DFT results

Formula  Symmetry  Method  Remark  Result
CoCl₃  C2/m  rVV10  doubtful  reciprocal of the direction-averaged inverse hole effective mass 2.823 m₀
Ba3As2S8  P-3m1  GGA-PBEsol  -  reciprocal of the direction-averaged inverse hole effective mass 0.640 m₀; Voigt–Reuss–Hill shear modulus 17.38 GPa; Hill Young's modulus E_H 45.09 GPa; C11 57.46 GPa; C12 31.29 GPa; C13 14.34 GPa
Mg₃Hf₂TiN₆  C2/m  r²SCAN  -  reciprocal of the direction-averaged inverse hole effective mass 0.453 m₀
ordered KAuSe₁.₇₅S₀.₂₅  Imm2  v2-sregTM  -  reciprocal of the direction-averaged inverse hole effective mass 1.846 m₀
ordered Mg₀.₂₅Hg₀.₂₅Zn₀.₅Se  I4̄2m  GGA-PBEsol  -  reciprocal of the direction-averaged inverse hole effective mass 0.223 m₀
Sc2Ag2SnS6  C2/m  GGA-PBEsol  -  reciprocal of the direction-averaged inverse hole effective mass 0.620 m₀; Voigt–Reuss–Hill shear modulus 18.56 GPa; Hill Young's modulus E_H 50.31 GPa; polycrystalline Poisson's ratio ν (Hill average) 0.355; speed of sound (longitudinal, polycrystalline) 4.228 km s⁻¹
Cs3KSc2In2O8  C2/m  r²SCAN  doubtful  reciprocal of the direction-averaged inverse hole effective mass 1.040 m₀
Ca₂MgO₃  P3̄m1  GGA-PBEsol  -  reciprocal of the direction-averaged inverse hole effective mass 0.891 m₀; Voigt–Reuss–Hill shear modulus 80.78 GPa; Hill Young's modulus E_H 199.4 GPa; C11 225.4 GPa; C12 78.97 GPa